Calculations on H interstitial in amorphous In-Ga-O (In:Ga = 1:1) with HISS (remark: a learned potential made the glass; leaves out levels buried in the valence band) yield a standard deviation over sites of the filled Kohn-Sham level of H (charge -1) of 0.27 eV. Calculations on interstitial H in amorphous In-Ga-Zn oxide (In:Ga:Zn = 5:1:3) with HSE06 (relaxed in HSE06) (remark: a learned potential made the glass; probably too shallow; leaves out levels buried in the valence band) yield a standard deviation over sites of the filled Kohn-Sham level of H (charge -1) of 0.20 eV. Calculations on H interstitial in 2:1:1 (In:Ga:Zn) amorphous In-Ga-Zn oxide with HISS (remark: a learned potential made the glass; leaves out levels buried in the valence band) yield a standard deviation over sites of the filled Kohn-Sham level of H (charge -1) of 0.26 eV. With HSE06, we obtain for H interstitial in 1:1:2 (In:Ga:Zn) amorphous In-Ga-Zn oxide (remark: a learned potential made the glass; probably too shallow; leaves out levels buried in the valence band) a standard deviation over sites of the filled Kohn-Sham level of H (charge -1) of 0.22 eV. With HSE06 (relaxed in HSE06), we obtain for interstitial H in amorphous In-Ga-Zn oxide (In:Ga:Zn = 2:2:1) (remark: a learned potential made the glass; probably too shallow; leaves out levels buried in the valence band) a standard deviation over sites of the filled Kohn-Sham level of H (charge -1) of 0.29 eV. With DD-PBE0, we obtain for H interstitial in amorphous In-Zn-O (In:Zn = 1:2) (remark: a learned potential made the glass; leaves out levels buried in the valence band; some of its traps are shallow in r2SCAN, and may ionise in a larger cell) a standard deviation over sites of the filled Kohn-Sham level of H (charge -1) of 0.26 eV. Calculations on H interstitial in 2:3:1 (In:Ga:Zn) amorphous In-Ga-Zn oxide with DD-PBE0 (remark: a learned potential made the glass; leaves out levels buried in the valence band) yield a standard deviation over sites of the filled Kohn-Sham level of H (charge -1) of 0.23 eV. With HISS, we obtain for H interstitial in amorphous Ga-Zn-O (Ga:Zn = 1:5) (remark: a learned potential made the glass; leaves out levels buried in the valence band) a standard deviation over sites of the filled Kohn-Sham level of H (charge -1) of 0.24 eV. With HSE06, we obtain for H interstitial in amorphous In-Zn-O (In:Zn = 5:1) (remark: a learned potential made the glass; probably too shallow; leaves out levels buried in the valence band) a standard deviation over sites of the filled Kohn-Sham level of H (charge -1) of 0.15 eV. With HISS, we obtain for H interstitial in 1:3:2 (In:Ga:Zn) amorphous In-Ga-Zn oxide (remark: a learned potential made the glass; leaves out levels buried in the valence band) a standard deviation over sites of the filled Kohn-Sham level of H (charge -1) of 0.23 eV. Calculations on interstitial H in amorphous InGaZnO4 of low density (5.53 g/cm³) with r2SCAN (remark: a learned potential made the glass; probably too shallow; leaves out levels buried in the valence band) yield a standard deviation over sites of the filled Kohn-Sham level of H (charge -1) of 0.21 eV. With DD-PBE0, we obtain for H interstitial in 1:3:6 (In:Ga:Zn) amorphous In-Ga-Zn oxide (remark: a learned potential made the glass; leaves out levels buried in the valence band) a standard deviation over sites of the filled Kohn-Sham level of H (charge -1) of 0.19 eV.